When a neutral iridium vacancy (V_Ir) in orthorhombic iridium nickel silicide IrNi3Si2 (space group #26) (24-atom supercell, referenced to the pure elements) is calculated with PBEsol, the defect formation energy is 1.40 eV.

When a neutral sulfur vacancy (V_S) (site 3 of 3) in monoclinic gallium sulfide GaS (space group #12) (36-atom cell, S-rich growth conditions) is calculated with r2SCAN+D3(BJ), the defect formation energy is 3.16 eV.

When a neutral Si vacancy (site 1 of 2) in Ge7Si (space group Pm) (32-atom cell, Si-rich) is calculated with HSE06 (remark: doubtful: it includes the strain energy of another functional's geometry), the defect formation energy is 2.96 eV.

When a neutral native oxygen interstitial (O_i) in rhombohedral lanthanum tin oxide La6SnO12 (space group #148) (38-atom supercell, referenced to the pure elements) is calculated with r2SCAN, the defect formation energy is 0.19 eV.